DFT-r2SCAN predicts that Hf2Nb2CN3 (110) in P2/m, monoclinic (8.0 Å thick) has a surface energy σ of 2.1 J m⁻².

MACE-MPA-0 (machine-learned potential) predicts that Mg2CdZnO4 in Cm, monoclinic (remark: without LO-TO splitting) has a top zone-centre optical mode of 516 cm⁻¹.

PBEsol+DMFT gives ScTi2Co3 in P4/mmm, tetragonal a largest local d moment surviving at long times in the paramagnet of 0.418 μ_B, a largest instantaneous d-shell magnetic moment of 1.620 μ_B and a ratio of the quasiparticle effective mass to the band mass of 1.611.

DFT-PBEsol gives the (0001) surface of BaPb3 in R-3m (14.2 Å film) a mean density of states in a window of roughly ±0.2 eV centred on EF of 0.458 states/eV per atom.

DFT-HSE06 gives the (110) surface of LiMoOsAl in F-43m (6.4 Å film) a mean density of states in a window of roughly ±0.2 eV centred on EF of 0.569 states/eV per atom.

DFT-HSE06 gives the (11-20) surface of YCuP in P-6m2 (5.8 Å film) a workfunction of 3.7 eV.

optB88-vdW predicts that a Lu-on-Y substitution (Lu_Y) in Ba2YB2O6Cl in P21/m, monoclinic (on 1 of 4 sublattice sites) (remark: doubtful: it includes the strain energy of another functional's geometry) has an energy of substitution of 0.3 eV.

DFT (LDA) gives Sn substituting for P (next to 3 Al and 1 In) in InAl7P2As6 in R3m (1 in 6) a theoretical widest band gap in the vicinity of the Fermi level of 1.120 eV and a theoretical highest occupied to lowest unoccupied eigenvalue gap of 0.000 eV.

BEEF-vdW gives Rb4In4Po3Te in Cm, monoclinic (remark: doubtful: it includes the strain energy of another functional's geometry) a formation energy of -0.6 eV/atom.

r²SCAN+SOC predicts that a neutral Cu monovacancy (V_Cu) in La2Cu3Al in P63/mmc, hexagonal (pure-element reservoirs, 36-atom supercell) (remark: doubtful: it includes the strain energy of another functional's geometry) has a formation energy E_f of 1.0 eV.

HSE06+D3(BJ) predicts that a Se-on-Te substitution (Se_Te) in TiSTe in P2/m, monoclinic (on 1 of 8 sublattice sites) has a mean density of states in a window of roughly ±0.4 eV centred on EF of 0.205 states/eV per atom.

DFT-HSE06 gives Ti2Au (001) in I4/mmm, tetragonal (22.3 Å thick) a theoretical band gap of 0.0 eV.

DFT-r2SCAN gives NbTi5C6 (010) in C2/m, monoclinic (13.8 Å thick) a workfunction of 3.8 eV.

HISS+SOC predicts that HfNb2Si2 (100) in P4/mbm, tetragonal (3.4 Å thick) (remark: doubtful: it includes the strain energy of another functional's geometry) has a surface energy σ of 3.1 J m⁻².

OFR2 predicts that a neutral Cu interstitial in AuCu6Sn5 in P-6m2 (36-atom cell, from the pure elements) (remark: doubtful: it includes the strain energy of another functional's geometry) has a formation energy E_f of -0.8 eV.

DFT-HSE06 predicts that monoclinic strontium orthosilicate has a theoretical widest band gap in the vicinity of the Fermi level of 6.213 eV and a theoretical highest occupied to lowest unoccupied eigenvalue gap of 6.213 eV.